Simulation summary

| crystal | symmetry | system | method | remark | result | observed |
|---|---|---|---|---|---|---|
| Be2 Ge1 Li1 Sn1 | P4/nmm | - | PBEsol | doubtful: it includes the strain energy of another functional's geometry | formation energy 0.05 eV/atom | - |
| TiO2 | P3121 | - | PBE | without LO-TO splitting | highest zone-center phonon frequency 953 cm-1 | TiO2 (rutile, P42/mnm): highest zone-centre phonon = 826 cm⁻¹ (Raman-active B2g mode) |
| WMo2CrN4 | P3m1 | - | PET-OMat-S (machine-learned potential) | - | shear modulus (Hill average) 182.0 GPa; Young's modulus (Hill average) 452.9 GPa; elastic constant C11 501.3 GPa; elastic constant C12 178.1 GPa; elastic constant C13 155.1 GPa; elastic constant C33 699.1 GPa | - |
| δ′-LiAl3 | Pm-3m | +6.75% shear strain between [001] and [110] | PBE | - | lowest optical phonon at the zone centre (negative if imaginary) 188.3 cm⁻¹ | - |
| ScZnAlC2 | P-4m2 | at 4.5 GPa | PET-OMat-S (machine-learned potential) | - | volume 13.1 Å³/atom | - |
| Mg2 N5 P3 Si4 Zn2 | P1 | under uniaxial strain of +1% in the [100] direction | PBE | - | mean electron effective mass 0.60 m_e | - |
| Be1 Pb2 S2 Se1 | P3m1 | - | PBEsol | - | calculated band gap 0.00 eV | - |
| As2 Br1 I1 O2 | P4mm | - | PBE+D3 | - | volume 19.6 Å³/atom | - |
| cubic perovskite RbZnF3 | Pm-3m | +0.5% biaxial strain in the (111) plane | HSE06@PBE | - | calculated smallest direct gap 6.991 eV | - |
| Cl1 La1 O1 | - | free-standing 2D crystal | PBEsol | - | mean distance to the nearest neighbour 2.608 Å; height between the outermost atoms 5.346 Å; lattice constant a 3.959 Å; mean distance from the La site to its 4 nearest neighbours 2.343 Å | - |
| Au4 Cl3 N3 | C2 | under uniaxial strain of +1% in the [010] direction | PET-OMat-S (machine-learned potential) | - | volume 19.9 Å³/atom | - |
| Hf1 O4 Zr1 | P-4m2 | - | LDA | - | volume 10.7 Å³/atom | - |
| Al2 Nb3 Rh6 Ti1 | P-3m1 | - | PET-OMat-S (machine-learned potential) | - | bulk modulus 190 GPa | - |
| Br1 I2 K3 | P4/mmm | - | PBEsol | - | calculated band gap 3.16 eV | - |
| BaIn4Si3 | P4/mmm | +2.4% uniaxial strain along [100] | PBE | - | lattice constant c 9.270 Å; density 5.343 g/cm³; mean distance to the nearest neighbour 2.865 Å; shortest distance from Ba to its first shell of neighbours 3.582 Å; longest distance from Ba to its first shell of neighbours 3.833 Å; mean transverse strain -1.085 % | - |
| Cd2 F6 Ni2 O1 | Fd-3m | - | PBE+U | - | net magnetic moment 0.00 μB/atom | - |
| EuNi2As2 | I4/mmm | +1.6% biaxial strain in the (001) plane | PBE | - | volume 17.4 Å³/atom | - |
| Mo1 Te4 W1 | Pmma | [001] axis strained by +1%, remaining dimensions unchanged | LDA | - | calculated smallest direct gap 0.843 eV | - |
| hexagonal GeSb₄Te₇ | - | (0001) plane strained biaxially by +2% | rev-vdW-DF2 | - | volume 32.2 Å³/atom | - |
| Al4 C3 | R-3m | fixed Ga₄C₃ cell | PBEsol | - | mean distance to the nearest neighbour 2.013 Å; mean distance from the Al site to its first shell of neighbours 2.077 Å | - |
| BaCdW2O8 | I-4 | - | PET-MAD-S 1.6 (machine-learned potential) | - | shear modulus (Hill average) 8.64 GPa; Young's modulus (Hill average) 25.03 GPa; elastic constant C11 126.7 GPa; elastic constant C12 67.79 GPa; elastic constant C13 62.89 GPa; elastic constant C33 102.6 GPa | - |
| NbW2 | I4/mmm | - | PBE | - | density of states within about 0.2 eV of the Fermi level 0.396 states/eV per atom; mean Fermi velocity 7.974 10⁵ m/s; shear modulus (Hill average) 114.3 GPa; Young's modulus (Hill average) 298.4 GPa; elastic constant C11 438.4 GPa; elastic constant C12 166.8 GPa | - |
| Mg1 Te2 Zn1 | P-4m2 | - | PBEsol | - | lowest optical phonon at the zone centre (negative if imaginary) 52.88 cm⁻¹; mean electronic relative permittivity 7.161; long-wavelength refractive index (mean over directions) 2.676 | - |
| NaLuHf2O6 | Pmm2 | - | RPBE | - | calculated band gap 3.42 eV | - |